the gas-phase reaction Mo(N(CH3)2)4 → Mo(CH3NCH2)(N(CH3)2)2 + HN(CH3)2 was studied in ωB97M-V//PBE0-D3(BJ) (remark: not checked against measurements), where its heat of reaction, ΔH, at 298 K equals 157.1 kJ mol⁻¹.
Within r2SCAN, substitutional Bi on the Pt site at the (111) intrinsic stacking fault in Pt (Fm-3m, no. 225) (remark: this method missed its lab check) is found to have a Δγ per 1% of sites (dilute random solution estimate) of -16.3 mJ/m².
the gas-phase ion-pair formation e⁻ + InMe2(SH) → InMe2⁺ + SH⁻ + e⁻ was studied in CCSD(T)//ωB97X-D3(BJ) (remark: not checked against measurements), where its 0 K thermochemical limit for the reaction equals 7.02 eV.
Within PBEsol ΔSCF on r2SCAN geometries, a Re atom occupying an Al lattice site in wurtzite AlN (charge 0, atom: N with 4 Al at 1.91 to 1.95 Å and 1 Re at 2.58 Å, 2.6 Å from the defect) (remark: such values missed their lab check) is found to have a N 1s core-level shift (CLS) referenced to the ideal bulk crystal of 0.39 eV.
The reaction O-H* + Hf(NMe2)4 → O-Hf(NMe2)3* + HNMe2 (Hf(NMe2)4 = tetrakis(dimethylamido)hafnium) at a full inhibitor layer of aniline (bound by aniline + OH* → C6H6N* + H2O; 3.6 per nm²) on wurtzite CoO(0001) with 5.7 bridging OH per nm² (a model of cobalt's native oxide) (1.40 nm² cell, gas at 10 Pa) was studied in transition-state theory on HSE06-D3(BJ)//r2SCAN+rVV10 (remark: not checked against measurements; a product has no bond to the surface, and might desorb; a surface atom is drawn up, over an unknown barrier; with estimated vibrations), where its decadic logarithm of the reverse reaction rate constant, k in s⁻¹, at 250 °C equals 4.6.
Within r2SCAN, wurtzite AlN co-doped with Mg (8.33% of cation sites) and Zr (8.33% of cation sites) ((0001)-oriented film at -2% biaxial strain, single Al40Mg4Zr4N48 special quasirandom structure) (remark: the same calculation in r2SCAN+rVV10 missed its lab check) is found to have an ε_xx^∞ (x ⊥ c) of 4.53 and an ε_∞ parallel to c of 4.79.
The band of the rock of CH3 bonded to N (mixed with the rock of CH3 bonded to C; the lower in wavenumber of 2 such; 6 modes per cell) at the reacting site after the step Si-H* + Hf(NEtMe)4 → Si-Hf(NEtMe)3* + HNEtMe on Si(111), with one H on each top Si atom (1.2 nm² cell) was studied in PBEsol (remark: not checked against measurements; the product may have lower forms; rough, from few k-points), where its IR intensity per cell summed over both in-plane directions equals 2.5 km/mol.
An O atom (neighbours Ga at 1.84 Å (which has 3 O), Ga at 1.93 Å (5 O), In at 2.14 Å (5 O); 5.65 Å from the defect) at an O vacancy holding one H (charge 0; as H on metal; the missing O was bonded to 1 Ga and 3 Zn; nearest metals Ga at 1.8 Å, Zn at 2.0 Å, Zn at 2.0 Å, Zn at 2.6 Å and In at 3.3 Å) in In-Ga-Zn oxide (amorphous, 1:3:6 metal atomic ratio) was studied in r2SCAN (remark: not checked against measurements; a learned potential made the glass; this form is never the stable one in HSE06), where its ¹⁷O a_iso equals -52.0 MHz, its principal ¹⁷O hyperfine coupling constant of smallest magnitude equals -36.1 MHz, its principal value of A(¹⁷O) with the second-largest magnitude equals -36.8 MHz and its ¹⁷O hyperfine tensor eigenvalue of greatest magnitude equals -83.2 MHz.
the gas-phase dissociation NbH5⁺ (rearranged) → NbH4 + H⁺ was studied in ωB97M-V//ωB97X-D3(BJ) (remark: not checked against measurements), where its dissociation energy (T = 0 K) equals 8.06 eV.
polar orthorhombic (Pca21) HfO2 with Si on 3.12% of the cation sites and Sn on 3.12% of the cation sites (stress-free, one quasi-random Hf30SiSnO64 cell, single domain, axis 1 the long one and 3 along the polarization as counted from fluorite) was studied in r2SCAN (remark: not checked against measurements), where its piezoelectric modulus e33 equals -1.76 C m⁻², its piezoelectric modulus e31 equals -2.77 C m⁻², its piezoelectric modulus e32 equals -1.68 C m⁻², its piezoelectric modulus e15 equals -0.58 C m⁻² and its piezoelectric modulus e24 equals 0.80 C m⁻².
An O atom (neighbours In at 2.07 Å (which has 6 O), In at 2.07 Å (6 O), In at 2.15 Å (6 O)) in indium zinc oxide (amorphous, 5 In per 1 Zn) (melt-quench model no. 2, without defects) was studied in HSE06 ΔSCF on r2SCAN geometries (remark: not checked against measurements; a learned potential made the glass), where its ΔBE(O 1s) relative to the O mean in the defect-free film equals -0.21 eV.
Within DLPNO-CCSD(T)/CBS//B3LYP-D4 plus ωB97M-V/SMD solvation, hydrolytic cleavage of the silicon–oxygen bond of the SiO2 model compound SiF3-OSiH3 facilitated by aqueous H3PO4 (with 3 extra explicit water molecules and 1 M etchant, via an associative route) (remark: this method missed its lab check; in ωB97M-V/SMD it lies below a neighboring minimum, so is no barrier from that side) is found to have a ΔG‡(TS2, H transfer) measured from the separated reactants at 25 °C of 33.2 kJ mol⁻¹ and a free energy of the H-transfer transition state TS3 relative to the isolated reactants at 25 °C of 41.4 kJ mol⁻¹.
Within HSE06 on r2SCAN geometries, an In atom (bonded to 5 O; to 6 O without the defect; 3.09 Å from the defect) at interstitial H (charge +1; as a hydroxyl; nearest metals Ga at 2.4 Å, Zn at 2.7 Å, Zn at 2.8 Å, Zn at 2.9 Å and Ga at 3.0 Å) in In-Ga-Zn oxide (amorphous, 3:1:1 metal atomic ratio) (remark: such values missed their lab check, which had only other elements; a learned potential made the glass) is found to have a QCC C_Q for In-115 of -439 MHz.
Within r2SCAN+rVV10, PCl3 adsorbed on amorphous SiO2 surface bearing 4.1 OH groups per nm² (simulation cell cross-section 1.45 nm²) (remark: not checked against measurements; one patch of a glass that a learned potential made; the slab has a lower form) is found to have an adsorption energy for molecular (undissociated) adsorption, negative if favourable of -0.63 eV.
a 2-atom Ti cluster on clean beta-phase Mo2N(001) (most stable structure located, not reacted with the substrate) was studied in RPBE (remark: the same calculation in r2SCAN+rVV10 missed its lab check; rests on an intact structure that is metastable against reacting with the surface), where its −E_form per atom of the adsorbed cluster, relative to isolated adatoms (positive = stable) equals 0.27 eV, its E_(N−1) + E_1 − E_N (adsorbed clusters and isolated adatom) equals 0.54 eV, its formation energy per metal atom (reference: bulk metal) equals 0.70 eV and its binding energy per atom relative to free atoms (positive = bound) equals 4.11 eV.
Interstitial Mg in BN (F-43m, no. 216) was studied in G0W0 from r2SCAN + r2SCAN relaxation energies (remark: a lower state may be missing; the host's gap may be too narrow; not converged with the cell's size; not checked against measurements), where its charge-state transition level (2+/+) referenced to the VBM equals 4.11 eV and its charge-state transition level (+/0) referenced to the VBM equals 4.71 eV.
2L SnS2 with antiparallel AbC-AcB stacking order (stacking read from the bottom up, capitals denote anions, electrostatically doped in a symmetric double-gate geometry, carrier temperature 300 K, ions clamped) was studied in LDA (remark: not checked against measurements), where its carrier density in layer 1 from the bottom normalized to the total of 0.3×10¹³ electrons/cm² equals 0.35, its carrier density in layer 2 from the bottom normalized to the total of 0.3×10¹³ electrons/cm² equals 0.65, its carrier density in layer 1 from the bottom normalized to the total of 1×10¹³ electrons/cm² equals 0.36, its carrier density in layer 2 from the bottom normalized to the total of 1×10¹³ electrons/cm² equals 0.64, its carrier density in layer 1 from the bottom normalized to the total of 3×10¹³ electrons/cm² equals 0.40 and its carrier density in layer 2 from the bottom normalized to the total of 3×10¹³ electrons/cm² equals 0.60.
Within r2SCAN+rVV10, TiO2 (structure type: anatase) ((001) thin film, -3% in-plane biaxial strain, I41/amd, ideal anatase cell setting with a ≤ b) (remark: this method missed its lab check; r2SCAN+rVV10 missed a lab check of how strain shifts anatase's soft mode) is found to have a soft-mode frequency (E ∥ a) of 275 cm^-1, a frequency of the soft mode polarized along b of 275 cm^-1, a soft phonon frequency for polarization along c of 334 cm^-1, a fraction of the a-axis ionic permittivity due to the soft mode of 0.56, a Δε_soft/ε_ion along b of 0.56 and a ratio of the soft-mode dielectric strength to the ionic permittivity along c of 1.
O at the asymmetric 52.2° grain boundary (3 -4 0)/(2 -11 10) (Σ75) in fcc Rh (lowest arrangement found, 5.54 solute atoms per nm²) was studied in PBEsol (remark: not checked against measurements; the solute changed the boundary's structure), where its segregation energy from its most stable site in bulk Rh, mean per solute atom (negative if bound) equals -2.03 eV.
Within r2SCAN+rVV10, one Bi atom on free-standing monolayer 1H-WSe2 with O in place of one Se of the upper face (at the transition state for passing through) is found to have a sheet distortion energy (E_dist) of 7.15 eV.
Within transition-state theory on r2SCAN+rVV10, the reaction AlMe3 → AlCH3* + CH3* + CH3* (in which further bonds part too; AlMe3 = trimethylaluminium) on clean Ru(0001) (supercell area 1.01 nm², p_gas = 10 Pa) (remark: this method missed its lab check on sticking probabilities; an upper limit; no saddle was found; other bonds change too) is found to have a log10 of the net rate per site in s⁻¹ at 150 °C, ignoring competing reactions of 4.5, a log10 of the net rate per site in s⁻¹ at 250 °C, ignoring competing reactions of 4.4, a log10 of the net rate per site in s⁻¹ at 350 °C, ignoring competing reactions of 4.4 and a log10 of the net rate per site in s⁻¹ at 450 °C, ignoring competing reactions of 4.4.
Within r2SCAN+rVV10, a vacuum-separated Hf0.5Zr0.5O2 (001) slab containing 6 cation layers and constructed from the monoclinic structure (space group P21/c) (alternating Hf and Zr planes, 1 × (2 N substituted for 3 O) per 27 Å² cell on each surface) (remark: not checked against measurements) is found to have a mean d(M–N_4c) on the lower-E_vac face of 2.20 Å, a mean Bader charge on N atoms coordinated by 4 cations on the lower-vacuum-level face of -1.73 e, a mean d(M–O_2c) on the lower-E_vac face of 2.03 Å and a mean Bader charge on O atoms coordinated by 2 cations on the lower-vacuum-level face of -1.29 e.
Within r2SCAN+rVV10, polar orthorhombic (Pca21) Hf0.5Zr0.5O2 with Bi on 18.8% of the cation sites and compensating vacancies on 4.69% of the O sites (stress-free, one quasi-random Hf13Zr13Bi6O61 cell, single domain, axis 1 the long one and 3 along the polarization as counted from fluorite) (remark: not checked against measurements) is found to have a stiffness coefficient C44 of 64 GPa, a stiffness coefficient C55 of 62 GPa and a stiffness coefficient C66 of 67 GPa.
polar orthorhombic (Pca21) Hf0.5Zr0.5O2 with Sc on 6.25% of the cation sites, compensating vacancies on 1.56% of the O sites and uncompensated vacancies on 3.12% of the O sites (stress-free, one quasi-random Hf15Zr15Sc2O61 cell, uniform polarization reversal with oxygen crossing the cation planes, through Pbcm) was studied in r2SCAN+rVV10, where its transition-state volume per cation equals 32.40 Å^3 and its theoretical electronic band gap (at the transition state) equals 1.1 eV.